1. amorphous InGaZnO4 quenched at 3 K/ps, In atom (bonded to 7 O; 3.97 Å from the defect) at an O vacancy holding one H (charge +1; as H on metal; the missing O was bonded to 2 In and 2 Zn; nearest metals Zn at 1.9 Å, In at 2.0 Å, Zn at 2.3 Å, In at 2.4 Å and Ga at 3.4 Å): HSE06 on r2SCAN geometries (remark: such values missed their lab check, which had only other elements; a learned potential made the glass) quadrupole coupling C_Q of ¹¹⁵In -203 MHz
2. amorphous In-Zn-O with In:Zn = 2:1, In atom (bonded to 6 O; to 5 O without the defect; 2.86 Å from the defect) at an O vacancy holding two H (charge +2; as one H on metal and a hydroxyl; the missing O was bonded to 4 In; nearest metals In at 1.9 Å, In at 2.4 Å, In at 2.5 Å, In at 2.9 Å and Zn at 3.5 Å): r2SCAN (remark: such values missed their lab check, which had only other elements; a learned potential made the glass) quadrupole coupling C_Q of ¹¹⁵In 379 MHz, field-gradient asymmetry η 0.40
3. amorphous In-Ga-Zn oxide (In:Ga:Zn = 3:1:1), In atom (bonded to 6 O; 3.95 Å from the defect) at an O vacancy with one H 2.7 Å away (charge -1; as H on metal; the missing O was bonded to 2 In and 1 Ga; the metals nearest to the vacant site are In at 1.5 Å, Ga at 1.7 Å, In at 2.9 Å, Zn at 3.2 Å and In at 3.3 Å): LAK on r2SCAN geometries (remark: such values missed their lab check, which had only other elements; a learned potential made the glass; metals trap two of the electrons, and in HSE06 such forms are almost never as stable as charge +1; includes a lasting rearrangement of the glass) quadrupole coupling C_Q of ¹¹⁵In 147 MHz
4. amorphous In-Zn oxide (In:Zn = 5:1), In atom (bonded to 6 O; 3.84 Å from the defect) at an O vacancy holding one H (charge +1; as H on metal; the missing O was bonded to 2 In and 2 Zn; nearest metals Zn at 1.9 Å, In at 2.2 Å, In at 2.3 Å, Zn at 2.7 Å and In at 3.8 Å): HSE06 on r2SCAN geometries (remark: such values missed their lab check, which had only other elements; a learned potential made the glass) quadrupole coupling C_Q of ¹¹⁵In -123 MHz
5. amorphous In-Ga oxide (In:Ga = 2:1), In atom (bonded to 6 O at 2.11 to 2.46 Å), defect-free, quenched sample 4: r2SCAN with semicore states (remark: such values missed their lab check, which had only other elements; a learned potential made the glass) quadrupole coupling C_Q of ¹¹⁵In 272 MHz
6. amorphous In-Zn-O with In:Zn = 1:2, In atom (bonded to 5 O at 2.03 to 2.28 Å), quenched sample no. 4, free of defects: r2SCAN with semicore states (remark: such values missed their lab check, which had only other elements; a learned potential made the glass) quadrupole coupling C_Q of ¹¹⁵In 114 MHz
7. amorphous In-Ga-O with In:Ga = 1:5, In atom (bonded to 6 O; 2.83 Å from the defect) at interstitial H (charge -1; as H on metal; nearest metals Ga at 1.5 Å, Ga at 2.6 Å, Ga at 2.7 Å, In at 2.8 Å and Ga at 3.1 Å): r2SCAN (remark: such values missed their lab check, which had only other elements; a learned potential made the glass; usually not the lowest form at this charge; includes a lasting rearrangement of the glass) quadrupole coupling C_Q of ¹¹⁵In -148 MHz, field-gradient asymmetry η 0.77
8. a-InGaZnO (In:Ga:Zn = 2:3:1), In atom (bonded to 5 O at 2.04 to 2.27 Å), quenched sample no. 6, free of defects: r2SCAN with semicore states (remark: such values missed their lab check, which had only other elements; a learned potential made the glass) quadrupole coupling C_Q of ¹¹⁵In -309 MHz
9. amorphous In-Ga oxide (In:Ga = 3:1), In atom (bonded to 6 O; 2.56 Å from the defect) at interstitial H (charge -1; as a hydroxyl; nearest metals In at 2.4 Å, Ga at 2.6 Å, In at 2.6 Å, In at 2.7 Å and In at 2.8 Å): r2SCAN (remark: such values missed their lab check, which had only other elements; a learned potential made the glass; it may ionize in a larger cell; metals trap two of the electrons, and in HSE06 such forms are almost never as stable as charge +1) quadrupole coupling C_Q of ¹¹⁵In 114 MHz, field-gradient asymmetry η 0.78
10. amorphous In-Zn-O with In:Zn = 1:1, In atom (with a share of the trapped electrons; neighbours O at 2.16, 2.26, 2.27, 2.29 and 2.29 Å; nearest metal Zn at 3.13 Å; 1.96 Å from the defect) at an O vacancy (charge 0; the missing O was bonded to 3 In; nearest metals In at 2.0 Å, In at 2.3 Å, In at 2.6 Å, Zn at 3.2 Å and Zn at 3.3 Å): r2SCAN (remark: such values missed their lab check, which had only other elements; a learned potential made the glass; it may ionize in a larger cell) quadrupole coupling C_Q of ¹¹⁵In -83 MHz, field-gradient asymmetry η 0.24
11. a-InGaZnO (In:Ga:Zn = 2:1:3), In atom (with a share of the trapped electrons; neighbours O at 2.15, 2.24, 2.32 and 2.34 Å; nearest metal In at 3.35 Å; 1.91 Å from the defect) at an O vacancy (charge 0; the missing O was bonded to 3 In and 1 Zn; nearest metals In at 1.9 Å, Zn at 2.3 Å, In at 2.4 Å, In at 2.5 Å and Zn at 2.8 Å): LAK on r2SCAN geometries (remark: such values missed their lab check, which had only other elements; a learned potential made the glass; it may ionize in a larger cell) quadrupole coupling C_Q of ¹¹⁵In -199 MHz, field-gradient asymmetry η 0.22
12. amorphous In-Ga-O with In:Ga = 1:2, In atom (bonded to 6 O at 2.08 to 2.39 Å), quenched sample no. 3, free of defects: LAK on r2SCAN geometries (remark: such values missed their lab check, which had only other elements; a learned potential made the glass) quadrupole coupling C_Q of ¹¹⁵In -119 MHz
13. amorphous In-Ga-Zn oxide (In:Ga:Zn = 10:1:1), In atom (bonded to 5 O at 2.08 to 2.37 Å), defect-free, quenched sample 7: r2SCAN with semicore states (remark: such values missed their lab check, which had only other elements; a learned potential made the glass) quadrupole coupling C_Q of ¹¹⁵In 251 MHz
14. a-InGaZnO (In:Ga:Zn = 4:1:1), In atom (with a share of the trapped electrons; neighbours O at 2.09, 2.10, 2.21 and 2.29 Å; nearest metal In at 2.97 Å; 1.62 Å from the defect) at an O vacancy (charge 0; the missing O was bonded to 4 In; nearest metals In at 1.6 Å, In at 1.9 Å, In at 2.0 Å, In at 2.7 Å and In at 3.6 Å): r2SCAN (remark: such values missed their lab check, which had only other elements; a learned potential made the glass) quadrupole coupling C_Q of ¹¹⁵In -186 MHz, field-gradient asymmetry η 0.73
15. amorphous In-Ga-O with In:Ga = 1:1, In atom (bonded to 5 O; to 6 O without the defect; 4.00 Å from the defect) at an O vacancy (charge +2; the missing O was bonded to 2 In and 2 Ga; nearest metals Ga at 2.0 Å, Ga at 2.1 Å, In at 2.4 Å, In at 2.5 Å and Ga at 3.2 Å): LAK on r2SCAN geometries (remark: such values missed their lab check, which had only other elements; a learned potential made the glass) quadrupole coupling C_Q of ¹¹⁵In -293 MHz
16. amorphous In-Ga-Zn oxide (In:Ga:Zn = 1:2:1), In atom (bonded to 6 O at 2.04 to 2.41 Å), defect-free, quenched sample 8: r2SCAN with semicore states (remark: such values missed their lab check, which had only other elements; a learned potential made the glass) quadrupole coupling C_Q of ¹¹⁵In -333 MHz